crystal  symmetry  case  functional  remark  result
GaMe3 adsorbed on bare tetragonal SrTiO3(001), TiO2-ended  -  coverage 0.83 per nm², intact  r²SCAN+rVV10  the real surface's reconstruction is left out  net Bader charge on the adsorbate 0.00 e; vacuum level shift on adsorption 0.04 eV
V_As–H complex near the interface of Al2O3 with As-terminated In0.5Ga0.5As(001)  -  1.1 Å into the In0.5Ga0.5As from interface 1, the upper As-terminated (001) face of In0.5Ga0.5As against Al2O3  HSE06  one site in one model; the passivant doesn't stay bonded at the defect; its depth differs with its charge  net spin moment (charge state +4) 0.00 μB; length of the H atom's shortest bond, to O (charge state +4) 0.970 Å; intrinsic atomic orbital (IAO) charge of the H atom (charge state +4) 0.42 e
pristine tungsten (110) substrate  -  O atom (bonded to O) of intact adsorbed O2, coverage 0.88 per nm²  r²SCAN ΔSCF on r²SCAN+rVV10 geometries  its lab check passed, but had no case like this; at best metastable, as a reacted form is lower  core-level O 1s binding energy (from the Fermi level, calibrated to one measured line) 530.14 eV
ordered In0.125Al0.875N  Cm  Pt on the Al site, an ordered alloy, on the 2a site with 4 N neighbours at a mean 1.91 Å  HSE06  spin-orbit coupling matters here, and is left out; less sure for a partly filled d or f shell; the host's gap may be too narrow  transition level above valence band (+2/+1) 0.39 eV; transition level below conduction band (+2/+1) 4.15 eV; transition level above valence band (+1/0) 1.32 eV; transition level below conduction band (+1/0) 3.22 eV; transition level above valence band (0/-1) 2.44 eV; transition level below conduction band (0/-1) 2.10 eV
the reaction Co(iPr-amd)2(g) + 2 BH3(g) → Co(s) + 2 BH2N(C(CH3)(NCH(CH3)2))(CH(CH3)2)(g) + H2(g)  -  iPr-amd: N,N'-diisopropylacetamidinate  ωB97M-V with measured sublimation enthalpies  this method missed its lab check  reaction enthalpy at 298 K -3.95 eV
ordered Hf0.5Zr0.5O2  Pc  complex formed by Mg on the Hf site and a vacancy on the O sublattice, polar orthorhombic phase, Hf and Zr in alternate (001) planes, charge +1, spin 1/2, on the O site with 2 Hf and 1 Zr at a mean 2.11 Å, about C1 symmetry, nucleus: O with 1 Hf at 2.09 Å and 2 Zr at 2.09 to 2.15 Å, 2.62 Å from the atom with the most spin  HSE06  this charge is never the stable one  net p spin on the atom (in its PAW sphere) 0.025 electrons
amorphous Ga-Zn oxide (Ga:Zn = 1:2)  -  O atom (neighbours Ga at 1.93 Å (which has 4 O), Zn at 1.95 Å (4 O), Zn at 2.00 Å (4 O), Zn at 2.11 Å (5 O); 1.43 Å from the defect) at an O vacancy (charge +2; the missing O was bonded to 1 Ga and 3 Zn; nearest metals Ga at 1.8 Å, Zn at 2.2 Å, Zn at 2.3 Å, Zn at 2.3 Å and Zn at 3.1 Å)  HSE06 on r²SCAN geometries  such values missed their lab check; a learned potential made the glass; the sign means little, as η is near 1  quadrupole coupling C_Q of ¹⁷O 2.14 MHz; field-gradient asymmetry η 0.90
amorphous InGaZnO4  -  O atom (bonded to 1 In and 2 Ga; 3.76 Å from the defect) at an O vacancy with one H 2.7 Å away (charge -1; as H on metal; the missing O was bonded to 1 In and 2 Zn; the metals nearest to the vacant site are Zn at 1.2 Å, Zn at 1.8 Å, In at 2.3 Å, Ga at 2.9 Å and Ga at 2.9 Å)  LAK on r²SCAN geometries  such values missed their lab check; a learned potential made the glass; metals trap two of the electrons, and in HSE06 such forms are almost never as stable as charge +1  quadrupole coupling C_Q of ¹⁷O 4.22 MHz
SiH3Cl adsorbed on Si-terminated C54-TiSi2(111) precovered with 8.8 Br per nm²  -  1.36 nm² cell  rev-vdW-DF2  this method missed its lab check on clean surfaces; the surface itself rearranges; the layer rearranges into a lower form than its reference; the search may have missed a lower arrangement of the layer; may include a further rebuilding of the surface; the layer is metastable  adsorption energy (negative if bound) -0.31 eV
N vacancy with added O near the interface of SiO2 on Si3N4 (model 2)  -  0.0 Å into the amorphous Si3N4 from interface 1  HSE06  one site in one model; its rebonding leaves an atom further out short of a bond; not checked against measurements  binding energy (positive if bound) relative to a free O atom (charge +1 before and after) 7.87 eV
amorphous Ga-Zn-O with Ga:Zn = 2:1  -  O atom (neighbours Ga at 1.85 Å (which has 4 O), Ga at 1.85 Å (4 O), Zn at 2.02 Å (4 O)), defect-free, quenched sample 4, 1 eV broadening, energy scale calibrated to ZnO's measured peak  r²SCAN with a full core hole  not checked against measurements; a learned potential made the glass  peak cross-section of the O K-edge absorption (1st of 3 peaks) 1.05 Mb; peak cross-section of the O K-edge absorption (2nd of 3 peaks) 1.00 Mb; peak cross-section of the O K-edge absorption (3rd of 3 peaks) 0.43 Mb
clean InN(10-10)  -  neutral P atom on N's site, 1.61 nm² cell  r²SCAN+rVV10  -  Bader charge of the P atom (in the top atomic layer) -0.86 e; Bader charge of the P atom (in the second atomic layer) -0.99 e; Bader charge of the P atom (in the third atomic layer) -1.11 e; Bader charge of the P atom (in the fourth atomic layer) -1.09 e; Bader charge of the P atom (in the sixth atomic layer) -1.09 e
SiHCl3* → SiHCl2* + Cl* on Si-terminated Mo3Si(110) with 8.9 Cl nm⁻² preadsorbed  -  1.35 nm² cell  optB88-vdW//rev-vdW-DF2  the same calculation in rev-vdW-DF2 missed its lab check on clean surfaces' barriers; the layer rearranges into a higher form than its reference, and a lower one may exist; the saddle has no imaginary mode on a rigid slab; the surface itself rearranges; DFT didn't follow the whole path; the saddle is mainly another motion than the bond's breaking  reverse activation barrier from the separately adsorbed products 1.15 eV
wet-etch step in which aqueous F⁻ together with NH4⁺ breaks the Ge-Si bond of GeH(OH)2-SiH3 (cluster model for SiGe)  -  3 further explicit waters, etchant at 1 mol/L, its parts already together, associative path  r²SCAN-D4/SMD//B3LYP-D4  this method missed its lab check; the change with temperature is unreliable; ωB97M-V's barriers for Ge and SiGe are far above those from measured etch rates  log10 of the Eyring rate per bond in s⁻¹ (80 °C, 1 mol/L of preassociated etchant) -8.4
α-Al2O3  R-3c  interstitial Ru, charge 0, spin 1, about S6 symmetry, nucleus: Al with 6 O at 1.84 to 2.13 Å and 1 Ru at 2.20 Å, 2.2 Å from the atom with the most spin, mean of 2 alike  PBEsol on HSE06 geometries  the ground state is unsure; the isotropic part lacks core polarization  isotropic ²⁷Al hyperfine coupling a -22.3 MHz; axial ²⁷Al hyperfine coupling b (A∥ = a + 2b) 0.88 MHz
monoclinic ZrO2  -  complex formed by Nb on the Zr site and an O self-interstitial, charge -1, atom: O with 1 Nb at 2.01 Å, 2 Zr at 2.18 to 2.25 Å and 5 O at 2.30 to 2.59 Å, part of the defect  PBEsol ΔSCF on r²SCAN geometries  such values missed their lab check  core-level O 1s binding-energy shift (relative to the mean over O's sites in the perfect crystal) -0.79 eV
2H-MoS2  -  Se on the S site, 2H polytype, at the measured lattice, charge 0, atom: S with 3 Mo at 2.40 Å, 3.4 Å from the defect  r2SCAN  -  Bader charge of S (ground state) -0.63 e; change in the Bader charge of S (from the perfect crystal) -0.01 e
amorphous oxide with a metal composition of In:Ga:Zn = 2:3:1  -  O atom (bonded to 2 In and 1 Ga at 1.83 to 2.21 Å), defect-free, quenched sample 3  r²SCAN with semicore states  such values missed their lab check; a learned potential made the glass  quadrupole coupling C_Q of ¹⁷O -4.03 MHz
Ru(0001), with a quarter layer of O in hcp hollows (2×2)  -  band of the symmetric Ru-O stretch of O bonded to Mo and two Ru (one mode per cell) at the reacting site after the step MoO2Cl2 → MoO2Cl* + Cl*, 1.0 nm² cell  rev-vdW-DF2  not checked against measurements; the product may have lower forms  infrared intensity (per cell, field normal to the surface) 2.7 km/mol
a-HfAl2O5  -  one Kr atom, at one cell's lowest site, centred 0.72 Å from the nearest atom of the undisturbed glass, closest contact Kr to O 2.63 Å  PBE0-D3(BJ) on r²SCAN+rVV10 geometries  not checked against measurements; a learned potential made the glass; bonds of the glass change; counted from a lower form of the glass  solution energy (from the free gas, negative if bound) 2.56 eV
diamond cubic Si  Fd-3m  Ga on Si's site next to Te on Si's site, net spin 0 μB at charge +1 and 1 μB at charge 0  HSE06  depends on the cell's size; such values missed their lab check  emission width at 0 K (hole capture at charge 0) 0.05 eV
GaN  -  Rh on the Ga site, charge +1, spin 1/2, about C1 symmetry, nucleus: Rh with 4 N at 1.95 to 2.00 Å, part of the defect and with the most spin  DD-PBE0 on HSE06 geometries  transition-metal guests' couplings missed their lab check; the orbital term is left out, and may be large  isotropic ¹⁰³Rh hyperfine coupling a 37.2 MHz; axial ¹⁰³Rh hyperfine coupling b (A∥ = a + 2b) 20.9 MHz
rutile TiO2  P4_2/mnm  Tc on the Ti site, charge +1, spin 1, about C2 symmetry, nucleus: O with 2 Ti at 1.95 to 1.96 Å and 1 Tc at 1.99 Å, 1.99 Å from the atom with the most spin, mean of 2 alike  DD-PBE0 on HSE06 geometries  the sign means little, as η is near 1  quadrupole coupling eQVzz/h of ¹⁷O -2.85 MHz
amorphous HfO2 with 6.7 OH per nm²  -  band of the bend of OH bonded to two Hf (the 4th highest in wavenumber of 5 such; one mode per cell) at the reacting site before the step O-H* + MoO2Cl2 → O-MoO2Cl* + HCl, 1.2 nm² cell  rev-vdW-DF2  not checked against measurements; one small patch, and a learned potential made the glass  infrared intensity (per cell, field normal to the surface) 15 km/mol
layered hexagonal (held flat) Al0.75Sc0.25N with Hf on 6.25% of the cation sites and compensating vacancies on 2.08% of the cation sites  -  clamped to the wurtzite phase's (0001) plane at +2% biaxial strain, one quasi-random Al32Sc12Hf3N48 cell  PBEsol  not checked against measurements  lattice constant a 3.348 Å; lattice constant c 4.383 Å
a-MgSiO3  -  reaction Si-O + H2 → Si-H + H-O of one molecule with one Si-O bond, at one 1.73 Å bond picked as typical, with the attacked Si bonded to 4 O, and the leaving O to 2 Si and 1 Mg at angles of 94° and 158° to the bond, with the molecule beside it, before it reacts  r²SCAN+rVV10  a learned potential made the glass  distance from the attacked Si to the leaving O 1.73 Å; distance from the attacked Si to the molecule's attacking H 2.36 Å; distance from the molecule's attacking H to the transferred H 0.74 Å; distance from the leaving O to the transferred H 2.38 Å
ordered Ga0.25Al0.75P  P-43m  Y on the Al site, an ordered alloy, with the pure elements as reservoirs  rev-vdW-DF2 with HSE06 band edges  not checked against measurements  formation energy with Fermi level in mid gap 0.35 eV; most stable charge with Fermi level in mid gap 0.00 e
the sublimation 1/2 Hf2(C6H15NSi)2(NMe2)4(s) → HfC10H27N3Si(g) (C6H15NSi has SMILES CC[Si]([N-2])(CC)CC)  -  molecular crystal, space group P21/c, 2 formula units per primitive cell, hypothetical packing copied from the Ti analogue  r²SCAN-D4//rev-vdW-DF2  the same calculation in rev-vdW-DF2 missed its lab check on differences between like compounds  static sublimation energy (no vibrations) 344.9 kJ/mol; sublimation enthalpy at 298 K 342.6 kJ/mol
the reaction Si3H8* → SiH3SiH2* + SiH3* on Co/Si-terminated CoSi(100) precovered with 8.5 Cl per nm²  -  1.17 nm² cell  RPBE//rev-vdW-DF2  not checked against measurements; the surface itself rearranges; it may split as it lands; the layer rearranges into a higher form than its reference, and a lower one may exist  reaction energy (each species adsorbed separately) 2.91 eV
cassiterite (SnO2)  -  Ge on the Sn site, neutral  PBEsol (partly with r²SCAN force constants) + T-matrix  not checked against measurements  lowest resonant phonon-scattering frequency (sharp or broad, from the scattering phase shifts) 3.9 THz
WO2Cl* → WO2* + Cl* on O-precovered, Si-terminated tetragonal WSi2(112) (12.9 O/nm²)  -  1.24 nm² cell  r²SCAN+rVV10//rev-vdW-DF2  the same calculation in rev-vdW-DF2 missed its lab check on clean surfaces' barriers; the saddle has no imaginary mode on a rigid slab; the surface itself rearranges; the layer rearranges into a higher form than its reference, and a lower one may exist; may include a further rebuilding of the surface  energy of the transition state less that on the clean surface, both relative to the gas 1.12 eV
isolated Ti adatom on Hf(0001) at an A step (square microfacet)  -  -  RPBE  the same calculation in r2SCAN+rVV10 missed its lab check on metal adatoms; the slab's magnetism may be an artefact  adsorption energy at the step's foot, from the free atom (negative if bound) -4.406 eV